- (110) Ga2Si2O7 surface (space group #12), 4.8 Å film: r2SCAN+D4 surface energy γ 0.82 J/m²
- SrAu2Ge2 (space group #129): DFT-PBEsol incompressibility 83 GPa
- (010) GaAl4PAs4 surface (space group #44), 10.0 Å film: DFT-PBEsol computed bandgap energy 0.79 eV
- NaAg2TlSe2 (space group P-3m1), As substituting for Se, 1 in 18: DFT-PBEsol computed energy separation between the highest filled and lowest empty states 0.000 eV
- (100) Hg3STe2 surface (space group #36), 20.0 Å film: hybrid DFT (HSE06) computed bandgap energy 0.77 eV
- (010) Sc3InGaN5 surface (space group #44), 4.5 Å film: hybrid DFT (HSE06) surface energy γ 0.99 J/m²
- Bi2S2Te (space group #160), Bi-site Sb (next to 3 S and 3 Te), 1 in 14: HSE06+D3(BJ) computed largest gap near E_F 1.251 eV, computed energy separation between the highest filled and lowest empty states 1.251 eV
- BaPb2I6 (space group #166), neutral missing I atom (site 3 of 3), 36-atom cell, from the pure elements: r2SCAN+D3(BJ) (remark: doubtful: it includes the strain energy of another functional's geometry) formation energy 3.80 eV